Calculated properties

rev-vdW-DF2 predicts that cyclo[CCCHCHCHCH]_ads → cyclo[CCCCHCHCH]_ads + H_ads at the Si/Ti-terminated Ti5Si3(0001) surface (remark: not checked against measurements; the program warned about an electronic state) has a ΔE_rxn (species adsorbed separately) of -0.85 eV.

rev-vdW-DF2//r²SCAN+rVV10 gives the etch step (*Si)2SiI2 + HI(g) → (*Si)SiI3 + *SiH (HI breaking the Si-Si back bond; once the site has reacted with 1 HI) on Si(111):H (1 H per top Si) (A_cell = 1.15 nm²) (remark: not checked against measurements; other bonds change too) a ΔE (separated reactants → product) of 1.12 eV.

r²SCAN predicts that diffusion of the interstitial N along the (011) twin boundary in C54 TiSi2 (with a the shortest axis and c the longest) (remark: not checked against measurements) has an E_seg relative to the same defect in bulk TiSi2 (negative = bound) of -0.31 eV.

harmonic transition-state theory on RPBE//rev-vdW-DF2 predicts that the reaction CH4* → CH3* + H* on Si-terminated tetragonal MoSi2(112) precovered with 6.5 CH3 per nm² (1.24 nm² cell) (remark: the surface itself rearranges; the layer has a lower arrangement that the search missed; may include a further rebuilding of the surface; the reactant is unbound in this method, so this means little) has a log10 of the forward rate coefficient in s⁻¹ at 200 °C of -15.3, a log10 of the forward rate coefficient in s⁻¹ at 300 °C of -10.8 and a log10 of the forward rate coefficient in s⁻¹ at 400 °C of -7.7.

harmonic transition-state theory on rev-vdW-DF2 predicts that the reaction Ta(CH3)3Cl2* → Ta(CH3)3Cl* + Cl* on Al-terminated Al3Ta(110) precovered with 3.6 CH3CH(CH2)CH3 per nm² (slab cell with a surface area of 1.4 nm²) (remark: this method missed its lab check on clean surfaces' barriers; the barrier may be too high, as the path starts above the reactants' lowest state; the saddle has no imaginary mode on a rigid slab; the layer rearranges into a higher form than its reference, and a lower one may exist; may be too fast, as any rise to the separated fragments isn't counted) has a log10 of the forward rate coefficient in s⁻¹ at 200 °C of 3.0, a log10 of the forward rate coefficient in s⁻¹ at 300 °C of 4.8, a log10 of the forward rate coefficient in s⁻¹ at 400 °C of 6.1 and a common logarithm of the reaction probability per surface collision from the gas phase at 300 °C, layer blocking not included of -9.2.

HISS predicts that the O interstitial near the SiO2/4H-SiC(1-100) interface (0.1 Å past interface 2 into the amorphous SiO2, for q = +2 bound to 1 C + 2 Si, for q = -2 bound to 2 Si) (remark: one site in one model; the same calculation in HSE06 missed its lab check) has an ε(+2/+1) − E_VBM, 4H-SiC of 0.39 eV and an ε(+1/0) − E_VBM, 4H-SiC of 1.33 eV.

HSE06 predicts that an interstitial Mo atom in α-alumina (net magnetization 1 μB (q = -1), 0 μB (q = -2)) (remark: one charge is never the lowest (negative U)) has a mass-weighted structural difference ΔQ = (Σ mi ΔR_i²)^½ between charge states -1 and -2 of 1.23 amu^½ Å and a largest atomic displacement between the -1 and -2 charge states of 0.08 Å.

r²SCAN+rVV10 predicts that sphalerite-type AlN with In and La occupying 16.7% and 16.7% of the cation sublattice, respectively (zero external stress, random alloy modelled by one Al32In8La8N48 SQS) (remark: not checked against measurements; sensitive to the k-mesh or electronic state) has a relative energy with respect to the wurtzite phase of 30.2 meV per formula unit.

r²SCAN predicts that an O atom (bonded to 3 In and 1 Zn at 1.89 to 2.25 Å) in amorphous In-Ga-Zn-O (In:Ga:Zn = 10:1:1) (pristine structure from quench run 6) (remark: such values missed their lab check; a learned potential made the glass) has a ¹⁷O quadrupole coupling constant (C_Q) of -1.34 MHz and an EFG asymmetry parameter η of 0.71.

HSE06-D3(BJ)//r²SCAN+rVV10 predicts that the reaction Sb(CH3)3(g) → Sb(CH3)2* + CH3* (dissociative adsorption) at the two atoms of one dimer (bare Ge and bare Ge) on 2×1-reconstructed Ge(001), otherwise H-terminated (in-plane supercell area 2.56 nm²) (remark: r2SCAN+rVV10 missed its lab check on barriers; one fragment hasn't reached its own site; other bonds change too) has a ΔE‡_rev of 2.31 eV.

PBEsol on HSE06 geometries predicts that a pair made of a N-for-O substitution and a N-for-O substitution in A-lanthanum oxide (charge +2, spin 1, on the O site with 6 La at a mean 2.73 Å and the O site with 4 La at a mean 2.39 Å, about Cs symmetry, nucleus: N with 1 N at 1.26 Å and 3 La at 2.46 to 2.61 Å, part of the defect, 1.26 Å from the atom with the most spin) (remark: the sign means little, as η is near 1) has a ¹⁴N nuclear quadrupole coupling constant of -0.49 MHz.

PBE0-D3(BJ)/SMD//B3LYP-D4 with 12 explicit outer waters predicts that the formation of [Pt(NH3)2(OH)4] and H2O from [Pt(NH3)(OH)4(H2O)] and NH3 in aqueous solution (remark: not checked against measurements, and ωB97M-V/SMD's mean absolute error on binding constants is 2.5 log units) has a log10(Keq) at T = 25 °C of 9.8.

DD-r²SCAN predicts that a pair made of a N monovacancy and a Fe-for-Ga substitution in α-gallium nitride (global-minimum configuration found for each charge state) (remark: not checked against measurements) has a minimum eigenvalue of the elastic dipole tensor P(q = +1), electron chemical potential at the VBM (positive for a defect that expands the host) of -3.1 eV, an intermediate principal value of the elastic dipole tensor (positive = expansive) for charge state +1, Fermi level at the VBM of 0.1 eV and a maximum principal elastic dipole, charge +1, EF − E_VBM = 0 (positive for expansion) of 0.9 eV.

r²SCAN predicts that an interstitial Mn atom in alpha-gallium oxide (R-3c, No. 167) (remark: this charge state isn't settled) has a net atomic charge of Mn from Bader analysis, defect charge state +3 of 1.61 e.

r²SCAN ΔSCF on r²SCAN+rVV10 geometries gives a Ti atom (in C6H18N3Ti; bonded to 3 N, and to 3 Pt of the surface) of the adsorbed product of the step Ti(NMe2)4 → Ti(NMe2)3* + NMe2* on pristine platinum (111) substrate (coverage 0.94 × 10¹⁴ cm⁻²) (remark: its lab check passed, but had no case like this; the program warned about the relaxation's electronic state; its calibration, in a metal, may not carry over; the product may have lower forms; less sure for a transition metal in a compound) a BE(Ti 2p3/2) relative to the Fermi edge with single-line experimental calibration of 455.02 eV.

HSE06 on r²SCAN geometries gives an O atom (bonded to 2 Ga and 1 Zn at 1.80 to 2.14 Å) in amorphous In-Ga-Zn oxide (In:Ga:Zn = 1:4:1) (defect-free, quenched sample 6) (remark: such values missed their lab check; a learned potential made the glass) a ¹⁷O quadrupole coupling constant (C_Q) of -4.88 MHz.